We ran HSE06 on r2SCAN geometries on a Ga atom (with a share of the trapped electrons; neighbours O at 1.89, 2.03, 2.04 and 2.10 Å; nearest metal Ga at 2.42 Å; 3.63 Å from the defect) at an O vacancy holding one H (charge -1; as H on metal; the missing O was bonded to 3 Ga; nearest metals Ga at 1.9 Å, Ga at 2.0 Å, Ga at 2.2 Å, Ga at 3.0 Å and Ga at 3.2 Å) in amorphous Ga2O3 (remark: such values missed their lab check; a learned potential made the glass; metals trap two of the electrons) and found that its quadrupole coupling C_Q of ⁷¹Ga is -37.2 MHz and its field-gradient asymmetry η is 0.65.

We ran DFT (r2SCAN) on a Ga atom (bonded to 4 O at 1.76 to 1.92 Å) in amorphous In-Ga-O with In:Ga = 1:2 (quenched, defect-free, sample ID 7) (remark: such values missed their lab check; a learned potential made the glass; the sign means little, as η is near 1) and found that its quadrupole coupling C_Q of ⁷¹Ga is 19.2 MHz and its field-gradient asymmetry η is 0.97.

When a Ga atom (bonded to 4 O; 3.14 Å from the defect) at an O vacancy (charge 0; the missing O was bonded to 3 Ga; nearest metals Ga at 1.5 Å, Ga at 1.7 Å, Ga at 2.4 Å, Ga at 3.1 Å and Ga at 3.4 Å) in amorphous Ga-Zn-O with Ga:Zn = 5:1 is calculated with DFT (r2SCAN) (remark: such values missed their lab check; a learned potential made the glass), the quadrupole coupling C_Q of ⁷¹Ga is 17.3 MHz and the field-gradient asymmetry η is 0.60.

We ran DFT (r2SCAN) on a Ga atom (bonded to 4 O; to 5 O without the defect; 2.25 Å from the defect) at an O vacancy (charge +2; the missing O was bonded to 3 Ga; nearest metals Ga at 2.3 Å, Ga at 2.4 Å, Ga at 2.7 Å, Zn at 2.9 Å and Ga at 3.1 Å) in amorphous Ga-Zn-O with Ga:Zn = 2:1 (remark: such values missed their lab check; a learned potential made the glass; includes a lasting rearrangement of the glass) and found that its quadrupole coupling C_Q of ⁷¹Ga is -20.9 MHz and its field-gradient asymmetry η is 0.25.

When a Ga atom (bonded to 4 O; 2.83 Å from the defect) at interstitial H (charge -1; as H on metal; nearest metals Zn at 1.7 Å, In at 1.8 Å, Ga at 2.8 Å, Ga at 2.9 Å and Ga at 3.4 Å) in amorphous In-Ga-Zn oxide (In:Ga:Zn = 1:4:1) is calculated with LAK on r2SCAN geometries (remark: such values missed their lab check; a learned potential made the glass; usually not the lowest form at this charge), the quadrupole coupling C_Q of ⁷¹Ga is -15.1 MHz.

We ran LAK on r2SCAN geometries on a Ga atom (bonded to 4 O; 3.88 Å from the defect) at an O vacancy holding two H (charge +2; as one H on metal and a hydroxyl; the missing O was bonded to 3 Ga; nearest metals Ga at 1.9 Å, Ga at 1.9 Å, Ga at 3.1 Å, Ga at 3.8 Å and Ga at 3.9 Å) in amorphous In-Ga-O with In:Ga = 1:5 (remark: such values missed their lab check; a learned potential made the glass) and found that its quadrupole coupling C_Q of ⁷¹Ga is 22.7 MHz.

We ran LAK on r2SCAN geometries on a Ga atom (bonded to 4 O; 3.32 Å from the defect) at an O vacancy holding one H (charge +1; as H on metal; the missing O was bonded to 2 Ga and 1 Zn; nearest metals Ga at 1.8 Å, Ga at 2.7 Å, Zn at 3.0 Å, Zn at 3.5 Å and Ga at 3.6 Å) in amorphous Ga-Zn-O with Ga:Zn = 1:1 (remark: such values missed their lab check; a learned potential made the glass) and found that its quadrupole coupling C_Q of ⁷¹Ga is 26.8 MHz.